First-principles data

Q: What does DFT-r2SCAN give for an O atom (bonded to 2 In and 1 Ga; 3.44 Å from the defect) at an O vacancy (charge 0; the missing O was bonded to 1 In and 2 Ga; nearest metals Ga at 1.7 Å, In at 1.9 Å, Ga at 2.4 Å, In at 3.3 Å and Ga at 3.4 Å) in amorphous InGaZnO₄ cooled from the melt at 3 K/ps (remark: such values missed their lab check; a learned potential made the glass; the sign means little, as η is near 1)?
A: The NQCC C_Q for ¹⁷O is 4.19 MHz and the asymmetry ηQ of the quadrupole coupling tensor is 0.99.